Crystal & Space group & System & Functional & Remark & Result & experiment \\
\hline
hexagonal zinc telluride & P6_3mc & - & GGA-PBE & - & mh* (harmonic average over directions) 0.189 m₀ & ZnTe (zincblende, F-43m): hole mass 0.65 m_e (300 K) \\
monoclinic cadmium metavanadate & C2/m & - & GGA-PBEsol & - & mh* (harmonic average over directions) 2.570 m₀ & - \\
CuPt-ordered In0.5Ga0.5P & - & +1.5% biaxial strain in the (0001) plane, other dimensions held & mBJ & - & mh* (harmonic average over directions) 0.254 m₀ & - \\
bismuth sulfobromide & - & two-dimensional (2D) nanosheet & r²SCAN & - & mh* (harmonic average over directions) 0.851 m₀ & - \\
lead selenite & - & two-dimensional (2D) nanosheet & LDA & - & mh* (harmonic average over directions) 2.215 m₀ & - \\
rhombohedral Al2As5In5P2 & R3m & -1% uniaxial strain along [0001] & GGA-PBEsol & doubtful: the gap is so narrow that the bands may be inverted & mh* (harmonic average over directions) 0.079 m₀ & - \\
monoclinic As2GeOSi & Cc & -3.6% biaxial strain in the (100) plane, other dimensions held & LDA & - & mh* (harmonic average over directions) 0.386 m₀ & - \\
monoclinic Cd6S3Se2Te & Cm & - & GGA-PBEsol & doubtful: the differences between the cells may be largely numerical noise or rounding & mh* (harmonic average over directions) 0.220 m₀ & - \\
Cs2PbSnBr6 & Fm-3m & +1.6% uniaxial strain along [001], other dimensions held & LDA & - & mh* (harmonic average over directions) 0.062 m₀; E(ε) − E(0) 1.915 meV/atom; uniaxial stress (+ tensile, − compressive) 0.970 GPa & - \\
tetragonal ordered Ge0.5Si2.5N4 & I-4 & +0.75% uniaxial strain along [110] & GFN1-xTB (tight binding) & doubtful & mh* (harmonic average over directions) 2.393 m₀ & - \\
tetragonal ordered BaTi0.5Zr0.5O3 & P4/mmm & +2% uniaxial strain along [100], other dimensions held & r²SCAN & doubtful & mh* (harmonic average over directions) 1.372 m₀ & - \\
open-framework silicon (Si24) & - & at 6 GPa & GLLB-SC & - & mh* (harmonic average over directions) 0.316 m₀ & Si (phase not stated) at ambient pressure: hole mass 0.16 m_e (lowest hole mass) \\
tetragonal ordered SnZr0.5Ti0.5O3 & I4mm & - & GGA-PBE & - & mh* (harmonic average over directions) 0.483 m₀ & - \\
monoclinic PtSe8Sn2Zr & C2/m & - & r²SCAN & doubtful & mh* (harmonic average over directions) 0.668 m₀ & - \\
tetragonal O2PbSeZr & P4/mmm & at 7.5 GPa & GLLB-SC & doubtful & mh* (harmonic average over directions) 0.180 m₀ & - \\
tetragonal Ca2GeN4Ti & I-4 & -2% biaxial strain in the (001) plane & GGA-PBEsol & doubtful & mh* (harmonic average over directions) 2.303 m₀ & - \\
rock-salt BaSe & Fm-3m & at 0.5 GPa & PBE+D3(BJ) & - & mh* (harmonic average over directions) 0.459 m₀ & - \\
Al5NP4 & Imm2 & -0.8% uniaxial strain along [010] & PBE+D3 & - & mh* (harmonic average over directions) 0.424 m₀; E(ε) − E(0) 0.538 meV/atom; uniaxial stress (+ tensile, − compressive) -1.192 GPa & - \\
monoclinic ordered Ga0.5Al0.5P0.25As0.75 & Cm & - & r²SCAN & - & mh* (harmonic average over directions) 0.201 m₀ & - \\
monoclinic O7SiSnY2 & Cm & - & GGA-PBEsol & doubtful & mh* (harmonic average over directions) 2.096 m₀ & - \\
cubic calcium titanate & - & - & r²SCAN & doubtful & mh* (harmonic average over directions) 1.167 m₀ & - \\
monoclinic ordered Ga0.5Al0.5Sb & Cm & -0.8% uniaxial strain along [001] & GGA-PBE & - & mh* (harmonic average over directions) 0.141 m₀ & - \\
Ge5SiN8 & F-43m & -3% biaxial strain in the (001) plane & GGA-PBE & doubtful & mh* (harmonic average over directions) 0.699 m₀; E(ε) − E(0) 25.30 meV/atom & - \\
orthorhombic ordered Zr0.75Hf0.25O2 & Pmm2 & +2% uniaxial strain along [001] & r²SCAN & - & mh* (harmonic average over directions) 1.303 m₀; E(ε) − E(0) 3.532 meV/atom; uniaxial stress (+ tensile, − compressive) 5.287 GPa & - \\